Computed values

HSE06 run on interstitial H near the interface of nitrided SiO2 on the polar faces of 4H-SiC, 1.9 Å into the amorphous SiO2 from interface 1, the Si face, (0001), of 4H-SiC against nitrided SiO2, bonded to 1 N at charge +1, bonded to 1 Si at charge -1 (remark: one site in one model; a metastable level; this method missed its lab check) finished: vertical level above valence band of 4H-SiC (charge 0 to -1) = 2.23 eV, relaxation energy after the vertical transition (charge 0 to -1) = 1.45 eV, vertical level above valence band of 4H-SiC (charge -1 to 0) = 0.05 eV, relaxation energy after the vertical transition (charge -1 to 0) = 0.74 eV, mass-weighted displacement ΔQ between the charge states (0/-1) = 2.1 amu^½ Å